thermal-mode ALD Mo on Mo(110) (precursor: MoOCl3, co-reactant: CH3OH), doses: 10 Pa for 2 s then 100 Pa for 10 s, with 5 s purges | a mean-field microkinetic model on rev-vdW-DF2 (worse than guessing on published processes) (remark: this model missed its lab check; saturation is unsure, as dense layers rebuild the surface; no growth of Mo; that may be false, as this functional puts deposition too far uphill; not yet steady) | net Mo growth per cycle (300 °C) 0.14 atoms/nm²